Simulation summary

[MACE-MPA-0 (machine-learned potential)] AgPd2AuO4 [P2/m], neutral Pd vacancy (4-fold site), 24-atom cell, from the pure elements: energy of formation = 1.9 eV
[DFT (r2SCAN)] ZrIrCuAl [F-43m], (110) surface, 4.4 Å film: E_vac − E_F = 3.8 eV
[PET-MAD-S 1.6+D3(BJ) (machine-learned potential)] MgTa2Se3S [Pmn21]: v_t (polycrystal) = 2.644 km/s, Debye temperature Θ_D from the average sound velocity = 322.8 K
[r²SCAN+SOC] VRuIr6 [P4/mmm, #123], neutral vanadium antisite on the Ru site, 32-atom host supercell: near-Fermi-level density of states (DOS, window half-width ≈ 0.4 eV) = 0.858 states/eV per atom
[DFT (r2SCAN)] Hf3Zr2CN4 [R3m, #160], neutral missing Hf atom (VHf) (site 3 of 3), vs. pure elements, 30 atoms/cell: energy of formation = 2.6 eV
[DFT (r2SCAN)] Zr2MoB6 [P6/mmm, #191]: lattice parameter a = 5.362 angstrom, length of lattice vector c = 3.524 angstrom
[r²SCAN+D3(BJ)-ATM] CaZnSn [F-43m, #216]: enthalpy of formation = -0.5 eV atom⁻¹
[DFT (LDA)] Hg2Zn3Se4Te(010) [R3m, #160], 8.4 Å slab: computed band gap E_g = 0.9 eV
[HISS] La2FeAlO6(100) [I4/m, #87], 5.4 Å slab (remark: not the ground state; doubtful: the result may have an error that comes from the set-up or the analysis): maximum local spin moment = 4.043 μB
[DFT (PBEsol)] Hf2Zr3Rh3(100) [Immm, #71], 8.5 Å slab: average nearest-neighbour interatomic distance = 2.619 angstrom, slab thickness between the outermost nuclei = 6.801 angstrom, minimum atomic pair distance r_min = 2.523 angstrom
[MACE-MPA-0 (machine-learned potential)] TiPd2Zn3(110) [P4mm, #99], 4.5 Å slab: specific surface energy = 1.0 J/m2
[DFT (PBEsol)] BaTeSe2(001) [C2/c, #15], 7.2 Å slab: average nearest-neighbour interatomic distance = 2.712 angstrom, slab thickness between the outermost nuclei = 6.497 angstrom, minimum atomic pair distance r_min = 2.538 angstrom